First-principles data

orthorhombic lithium aluminum selenide (LiAlSe2) (Pna21, no. 33) was studied in r2SCAN+rVV10, where its vertical energy gap from the conduction band edge to the next band up equals 0.59 eV, its smallest energy separation to the next band among states near the valence band maximum equals 0.02 eV, its effective hole mass m$_{h}$* along the direction of smallest mass equals 0.67 mₑ, its hole effective mass in the heaviest direction equals 2.45 mₑ, its energy separation between the VBM and the opposite-spin valence band edge equals 0.00 eV and its vertical energy spacing from the valence band edge to the next band below equals 0.08 eV. Be1 Hg1 S2 (I$\bar{4}$2d) was studied in r2SCAN, where its vertical energy gap from the conduction band edge to the next band up equals 0.85 eV, its smallest energy separation to the next band among states near the valence band maximum equals 0.11 eV, its effective hole mass m$_{h}$* along the direction of smallest mass equals 0.75 mₑ, its hole effective mass in the heaviest direction equals 0.99 mₑ, its energy separation between the VBM and the opposite-spin valence band edge equals 0.00 eV and its vertical energy spacing from the valence band edge to the next band below equals 0.16 eV. Within r2SCAN, O5 Sr1 Zn4 (P6$_{3}$mc) is found to have a vertical energy gap from the conduction band edge to the next band up of 0.33 eV, a smallest energy separation to the next band among states near the valence band maximum of 0.00 eV, an effective hole mass m$_{h}$* along the direction of smallest mass of 1.39 mₑ, an energy separation between the VBM and the opposite-spin valence band edge of 0.00 eV and a vertical energy spacing from the valence band edge to the next band below of 0.00 eV. Within r2SCAN+rVV10, tetragonal sodium tantalum oxide is found to have a vertical energy gap from the conduction band edge to the next band up of 0.00 eV, a smallest energy separation to the next band among states near the valence band maximum of 0.00 eV, an effective hole mass m$_{h}$* along the direction of smallest mass of 1.10 mₑ, a hole effective mass in the heaviest direction of 2.73 mₑ, an energy separation between the VBM and the opposite-spin valence band edge of 0.00 eV and a vertical energy spacing from the valence band edge to the next band below of 0.00 eV. Within r2SCAN, cubic perovskite barium tin oxide is found to have a vertical energy gap from the conduction band edge to the next band up of 3.98 eV, a smallest energy separation to the next band among states near the valence band maximum of 0.00 eV, an effective hole mass m$_{h}$* along the direction of smallest mass of 1.94 mₑ, a hole effective mass in the heaviest direction of 1.94 mₑ, an energy separation between the VBM and the opposite-spin valence band edge of 0.00 eV and a vertical energy spacing from the valence band edge to the next band below of 0.00 eV. Within r2SCAN, gamma-magnesium orthogermanate is found to have a vertical energy gap from the conduction band edge to the next band up of 1.48 eV, a smallest energy separation to the next band among states near the valence band maximum of 0.00 eV, an effective hole mass m$_{h}$* along the direction of smallest mass of 2.53 mₑ, a hole effective mass in the heaviest direction of 2.53 mₑ, an energy separation between the VBM and the opposite-spin valence band edge of 0.00 eV and a vertical energy spacing from the valence band edge to the next band below of 0.00 eV. RbAlO$_{2}$ (rubidium aluminate) (Fd$\bar{3}$m) was studied in r2SCAN+rVV10, where its vertical energy gap from the conduction band edge to the next band up equals 2.88 eV, its smallest energy separation to the next band among states near the valence band maximum equals 0.00 eV, its effective hole mass m$_{h}$* along the direction of smallest mass equals 2.00 mₑ, its hole effective mass in the heaviest direction equals 2.00 mₑ, its energy separation between the VBM and the opposite-spin valence band edge equals 0.00 eV and its vertical energy spacing from the valence band edge to the next band below equals 0.79 eV. Within r2SCAN+rVV10, monazite-type LaAsO4 (P21/c) is found to have a vertical energy gap from the conduction band edge to the next band up of 0.53 eV, a smallest energy separation to the next band among states near the valence band maximum of 0.08 eV, an effective hole mass m$_{h}$* along the direction of smallest mass of 1.79 mₑ, a hole effective mass in the heaviest direction of 7.21 mₑ, an energy separation between the VBM and the opposite-spin valence band edge of 0.00 eV and a vertical energy spacing from the valence band edge to the next band below of 0.35 eV. O5 Ra2 Y2 (Pbam) was studied in r2SCAN, where its vertical energy gap from the conduction band edge to the next band up equals 0.89 eV, its smallest energy separation to the next band among states near the valence band maximum equals 0.00 eV, its effective hole mass m$_{h}$* along the direction of smallest mass equals 3.24 mₑ, its hole effective mass in the heaviest direction equals 19.95 mₑ, its energy separation between the VBM and the opposite-spin valence band edge equals 0.00 eV and its vertical energy spacing from the valence band edge to the next band below equals 0.00 eV. α-germanium monotelluride was studied in r2SCAN, where its vertical energy gap from the conduction band edge to the next band up equals 0.31 eV, its smallest energy separation to the next band among states near the valence band maximum equals 1.34 eV, its effective hole mass m$_{h}$* along the direction of smallest mass equals 0.14 mₑ, its hole effective mass in the heaviest direction equals 0.21 mₑ, its energy separation between the VBM and the opposite-spin valence band edge equals 0.00 eV and its vertical energy spacing from the valence band edge to the next band below equals 1.46 eV. Experimentally, it has a hole mass of 0.3 m_e (2e+20 carriers per cm³, density-of-states). Within r2SCAN+rVV10, Ca2PbSi3O9 (P-1) is found to have a vertical energy gap from the conduction band edge to the next band up of 0.62 eV, a smallest energy separation to the next band among states near the valence band maximum of 0.02 eV, an effective hole mass m$_{h}$* along the direction of smallest mass of 2.77 mₑ, a hole effective mass in the heaviest direction of 14.13 mₑ, an energy separation between the VBM and the opposite-spin valence band edge of 0.00 eV and a vertical energy spacing from the valence band edge to the next band below of 0.10 eV. Al1 In1 S3 (P6$_{1}$) was studied in r2SCAN+rVV10, where its vertical energy gap from the conduction band edge to the next band up equals 0.37 eV, its smallest energy separation to the next band among states near the valence band maximum equals 0.00 eV, its effective hole mass m$_{h}$* along the direction of smallest mass equals 1.32 mₑ, its hole effective mass in the heaviest direction equals 6.52 mₑ, its energy separation between the VBM and the opposite-spin valence band edge equals 0.00 eV and its vertical energy spacing from the valence band edge to the next band below equals 0.05 eV. Within r2SCAN+rVV10, nadorite (PbSbO$_{2}$Cl) is found to have a vertical energy gap from the conduction band edge to the next band up of 0.60 eV, a smallest energy separation to the next band among states near the valence band maximum of 1.13 eV, an effective hole mass m$_{h}$* along the direction of smallest mass of 0.71 mₑ, a hole effective mass in the heaviest direction of 4.80 mₑ, an energy separation between the VBM and the opposite-spin valence band edge of 0.00 eV and a vertical energy spacing from the valence band edge to the next band below of 1.49 eV. Within r2SCAN+rVV10, SrCaTbBiO6 (P-1) is found to have a vertical energy gap from the conduction band edge to the next band up of 0.23 eV, a smallest energy separation to the next band among states near the valence band maximum of 0.00 eV, an effective hole mass m$_{h}$* along the direction of smallest mass of 1.93 mₑ, a hole effective mass in the heaviest direction of 13.99 mₑ, an energy separation between the VBM and the opposite-spin valence band edge of 0.00 eV and a vertical energy spacing from the valence band edge to the next band below of 0.07 eV. Al1 As1 S1 Zn1 (Pmm2) was studied in r2SCAN, where its vertical energy gap from the conduction band edge to the next band up equals 1.16 eV, its smallest energy separation to the next band among states near the valence band maximum equals 0.91 eV, its effective hole mass m$_{h}$* along the direction of smallest mass equals 0.16 mₑ, its hole effective mass in the heaviest direction equals 3.50 mₑ, its energy separation between the VBM and the opposite-spin valence band edge equals 0.00 eV and its vertical energy spacing from the valence band edge to the next band below equals 0.97 eV. As2 Mg2 Zn1 (P3m1) was studied in r2SCAN+rVV10, where its vertical energy gap from the conduction band edge to the next band up equals 1.38 eV, its smallest energy separation to the next band among states near the valence band maximum equals 0.02 eV, its effective hole mass m$_{h}$* along the direction of smallest mass equals 0.18 mₑ, its hole effective mass in the heaviest direction equals 1.30 mₑ, its energy separation between the VBM and the opposite-spin valence band edge equals 0.00 eV and its vertical energy spacing from the valence band edge to the next band below equals 0.11 eV.